DFT results

Formula & Space group & Case & Functional & Remark & Result \\
\hline
trigonal Sc$_{3}$GaAl$_{2}$N$_{6}$ & P$\bar{3}$m1 & - & r²SCAN & - & unit-cell edge length a 3.066 angstrom; lattice parameter c 14.81 angstrom \\
rhombohedral PdAl$_{4}$Si & R$\bar{3}$m & - & mTASK & - & density of states within about 0.2 eV of the Fermi energy 0.260 states/eV per atom \\
LaYFe2CSi2 & Cm & - & PET-OMat-S (machine-learned potential) & - & transverse sound velocity v$_{t}$ of the polycrystalline aggregate 3.227 km/s; Debye temperature from elastic constants 419.2 K \\
orthorhombic Ga$_{4}$Se$_{3}$S & Pmn2$_{1}$ & neutral selenium vacancy defect (site 2 of 3), vs. pure elements, 32 atoms/cell & r2SCAN+D3(BJ) & - & formation energy E$_{f}$ 3.20 eV \\
Ba3SrCu2As2O2 & Pm & - & HSE06 & - & mean atomic volume 23.9 Å³ per atom \\
PbCdSeTe & R3m & S substituting for Te, 1 in 7 & HSE06 & - & theoretical largest energy gap near the Fermi level 1.990 eV; theoretical energy separation between the highest filled and lowest empty states 1.990 eV \\
HfSSe & - & neutral S vacancy in a sheet, 36-atom cell & r²SCAN & - & workfunction 4.76 eV \\
orthorhombic AlInCu & Ima2 & - & HSE06 & doubtful: it includes the strain energy of another functional's geometry & heat of formation -0.03 eV atom⁻¹ \\